{"formula": "monoclinic ZrO2(-111) hydroxylated to 4.5 bridged OH groups/nm²", "case": "Zr atom (in C2H6NZr; bonded to N, and to 4 O of the surface) of the adsorbed product of the step O-H* + (O)2Zr(NMe2)2* → (O)3Zr(NMe2)* + HNMe2 (earlier: Zr(NMe2)4 binds at O-H and loses NMe2 as HNMe2, then the grafted group loses NMe2 as HNMe2 to another O-H), surface coverage 0.75 nm⁻²", "xc": "PBEsol ΔSCF on r2SCAN+rVV10 geometries", "remark": "its lab check passed, but had no case like this; its calibration, in a metal, may not carry over; the product may have lower forms; less sure for a transition metal in a compound", "EB(Zr 3d5/2) (adsorbate-free surface E_vac = 0, calibrated to one experimental line) [eV]": 184.74}
{"formula": "fluorinated (-111) face of monoclinic-phase HfO2 carrying 18.3 fluorine atoms per square nanometer", "case": "Zr atom (bonded to 4 Cl, and to 3 F of the surface) of intact adsorbed ZrCl4, surface coverage 0.76 nm⁻²", "xc": "PBEsol ΔSCF on r2SCAN+rVV10 geometries", "remark": "its lab check passed, but had no case like this; the surface is metastable, as it has a lower form; partly dissociated, with a bond stretched by over 18%; its calibration, in a metal, may not carry over; less sure for a transition metal in a compound", "EB(Zr 3d5/2) (adsorbate-free surface E_vac = 0, calibrated to one experimental line) [eV]": 188.40}